DFT results

optB88-vdW//rev-vdW-DF2 predicts that the surface dissociation step CHCNCH* + * → CHNCC* + H* on Al/Co-terminated CoAl(110) (remark: the same calculation in rev-vdW-DF2 missed its lab check) has an activation barrier relative to the adsorbed reactant of 1.13 eV.